Computed values

hexagonal cadmium sulfide (CdS) in P6₃mc, no. 186 by r²SCAN+rVV10 -> electrons per atom (filled shells, Cd 4d) 10, band centre from the valence band top (filled shells, Cd 4d) -7.55 eV, electrons per atom (filled shells, S 3p) 5.2, band centre from the valence band top (filled shells, S 3p) -2.02 eV
rhombohedral Rb₂Li₂PuO₆ in R3̄m, no. 166 by r2SCAN -> electrons per atom (filled shells, Rb 4p) 5.9, band centre from the valence band top (filled shells, Rb 4p) -9.03 eV, electrons per atom (filled shells, Pu 6d) 1.7, band centre from the valence band top (filled shells, Pu 6d) -3.08 eV, electrons per atom (filled shells, Pu 5f) 4.7, band centre from the valence band top (filled shells, Pu 5f) -2.19 eV
tetragonal FeRu₂Rh₉ in P4/mmm, no. 123 by r2SCAN -> electrons per atom (filled shells, Fe 3d) 6.4, band centre from the Fermi level (filled shells, Fe 3d) -3.69 eV, electrons per atom (filled shells, Ru 4d) 7.1, band centre from the Fermi level (filled shells, Ru 4d) -3.06 eV, electrons per atom (filled shells, Rh 4d) 8.2, band centre from the Fermi level (filled shells, Rh 4d) -3.18 eV
cubic ordered ZnTe₀.₂₅Se₀.₇₅ in P4̄3m, no. 215 by r²SCAN+rVV10 -> electrons per atom (filled shells, Se 4p) 5.2, band centre from the valence band top (filled shells, Se 4p) -2.72 eV
monoclinic CuScAs₂O₇ in C2, no. 5 by r2SCAN -> electrons per atom (filled shells, Cu 3d) 9.8, band centre from the valence band top (filled shells, Cu 3d) -0.75 eV, electrons per atom (filled shells, Sc 3d) 1.1, band centre from the valence band top (filled shells, Sc 3d) -6.13 eV, electrons per atom (filled shells, As 4s) 0.5, band centre from the valence band top (filled shells, As 4s) -11.89 eV
tetragonal BaPdCu₅P₂ in P4/mmm, no. 123 by r2SCAN -> electrons per atom (filled shells, Ba 5p) 6.0, band centre from the Fermi level (filled shells, Ba 5p) -13.78 eV, electrons per atom (filled shells, Pd 4d) 9.6, band centre from the Fermi level (filled shells, Pd 4d) -2.46 eV, electrons per atom (filled shells, Cu 3d) 9.8, band centre from the Fermi level (filled shells, Cu 3d) -3.02 eV
tetragonal YMn₂Si₂ in I4/mmm, no. 139 by r2SCAN -> electrons per atom (filled shells, Y 4d) 2.3, band centre from the Fermi level (filled shells, Y 4d) -2.70 eV, electrons per atom (filled shells, Mn 3d) 5.9, band centre from the Fermi level (filled shells, Mn 3d) -2.17 eV, electrons per atom (filled shells, Si 3p) 3.1, band centre from the Fermi level (filled shells, Si 3p) -3.32 eV
monoclinic Ag₄Zn₅Ga₂ in P2/m, no. 10 by r2SCAN -> electrons per atom (filled shells, Ga 4p) 2.8, band centre from the Fermi level (filled shells, Ga 4p) -4.00 eV